According to r²SCAN, orthorhombic Zr₃Co₂Zn₉ (space group #71) has a Curie-Weiss temperature θ_CW of 165 K.
According to r²SCAN, triclinic Mg₃Fe₂O₅ (space group #2) has a Curie-Weiss temperature θ_CW of 83 K.
According to r²SCAN, Heusler Fe₂VGa has a Curie-Weiss temperature θ_CW of -108 K.
According to r²SCAN, tetragonal Hf₂RuGa₂ (space group #127) has a Curie-Weiss temperature θ_CW of 126 K.